{"formula": "tetragonal strontium nickel hydride (Sr2NiH5)", "sg": "I4mm", "case": "neutral Vac_Sr defect, 32 atoms/cell", "xc": "DFT-HSE06", "remark": "doubtful: a missing or small moment may come from starting with too little spin, or none", "DOS within ~0.4 eV of EF [states/eV per atom]": 0.167}
{"formula": "trigonal tantalum tungsten molybdenum carbide (TaWMo2C4)", "sg": "P3m1", "xc": "DFT-PBEsol", "computed Eg [eV]": 0.00}